Simulation summary

| crystal | space group | case | functional | remark | result |
|---|---|---|---|---|---|
| Li2ClF | P4/mmm | - | DFT-PBEsol | - | volume 12.7 Å3/atom |
| Ti3VWSi3 | P6322 | - | DFT-PBE | - | volume 14.9 Å3/atom |
| MoS2Se2Ti | P3m1 | - | GFN1-xTB (tight binding) | doubtful: it relaxed to a cell whose proportions differ from the given one's by over 8% | near-Fermi-level density of states (DOS, window half-width ≈ 0.4 eV) 0.451 states/eV per atom |
| Sb2Se2Te | R3m | sheet, 1 layer | PBE+D3(BJ) | - | cleavage energy 0.46 J/m² |
| In2Ga3As5 | C2 | - | DFT-PBEsol | - | volume 24.7 Å3/atom |
| HfSi4W2Zr | Pm | - | DFT (r2SCAN) | - | mean nearest-neighbour (NN) distance of hafnium for a coordination number of 7 2.708 Å |
| NiRu3Al4 | Im-3m | Pt substituting for Ni, 1 in 4 | DFT-PBEsol | doubtful | near-Fermi-level density of states (DOS, window half-width ≈ 0.4 eV) 0.517 states/eV per atom |
| Ga4SSe2Te | P3m1 | - | PBE+D3 | - | electron effective mass 0.12 m_e |